Computed values

crystal	method	remark	Ea from the adsorbed reactant [eV]
reaction Ni(cyclo[C(CHCH3)CHCHCHCH])(EtCp)* → Ni(EtCp)* + cyclo[C(CHCH3)CHCHCHCH]* on Ni/Si-terminated NiSi(111)	RPBE//rev-vdW-DF2	the barrier may be far too high, as the path may not begin at the reactant's lowest pose; the top lies below the separated reactants or products	-0.03